Task: estimate the MACE-MPA-0 (machine-learned potential) result for CrMnS2 [Imm2].
Answer: formation energy -0.50 eV atom⁻¹

Q: What does GGA-PBEsol give for SrMgTe2 [P4/mmm]?
A: The mean atomic volume is 31.7 Å^3/atom.

Q: What does r²SCAN+rVV10 give for calcite-type ZnCO3?
A: The calculated band gap E_g is 4.17 eV.

Q: What does GGA-PBEsol give for MoAl3 [I4/mmm] (remark: without LO-TO splitting)?
A: The highest phonon wavenumber at q = 0 (without LO–TO splitting) is 378 cm^-1.

Task: estimate the r²SCAN result for KSrCO3F [P-6m2] ([0001] axis strained uniaxially by -0.75%).
Answer: strain energy 0.296 meV/atom and applied uniaxial stress (σ > 0 for tension) -0.807 GPa

Q: What does GGA-PBE give for a nanosheet of SnMoSe3S?
A: The electronic density of states near the Fermi level (within about 0.2 eV) is 0.300 states/eV per atom.

Q: What does PET-OMat-S (machine-learned potential) give for KNbH3 [Pm-3m]?
A: The VRH shear modulus G is 38.30 GPa, the Hill-averaged Young's modulus is 92.85 GPa, the single-crystal elastic constant C11 is 109.0 GPa, the single-crystal elastic constant C12 is 26.16 GPa, the single-crystal elastic constant C44 is 36.37 GPa and the Γ-point frequency of the computational cell's topmost phonon branch is 1600 cm^-1.

Task: estimate the r²SCAN result for PbGeMoO6 [P312].
Answer: orientationally averaged effective hole mass (harmonic average) 0.655 m₀

Task: estimate the rev-vdW-DF2 result for PbZnSe2 [R-3m].
Answer: density 6.372 g cm⁻³, ⟨d_NN⟩ 2.651 Å, unit-cell parameter a 4.105 Å, lattice parameter c 46.14 Å and first-shell ⟨d⟩ at the Se site 3.092 Å

Task: estimate the SevenNet-l3i5 (machine-learned potential) result for Na2H2OS [Pm] (remark: doubtful: it relaxed to a cell whose proportions differ from the given one's by over 8%).
Answer: mean atomic volume 14.9 Å^3/atom

Task: estimate the GGA-PBEsol result for SnGeO4 [Cmmm] ((001)-plane biaxial strain: +2%).
Answer: unit-cell parameter a 6.585 Å, cell length b 6.691 Å, lattice parameter c 3.015 Å, density 6.384 g cm⁻³, ⟨d_NN⟩ 1.951 Å and shortest bond length from Sn to its first coordination sphere 2.030 Å

Task: estimate the PET-OMat-S (machine-learned potential) result for Nb3MoO8 [Cmmm].
Answer: VRH shear modulus G 78.39 GPa, Hill-averaged Young's modulus 207.3 GPa, Hill-averaged Poisson ratio 0.322, longitudinal acoustic velocity (polycrystalline average) 7.306 km/s, polycrystalline transverse sound velocity 3.740 km/s and Debye temperature from elastic wave velocities 538.8 K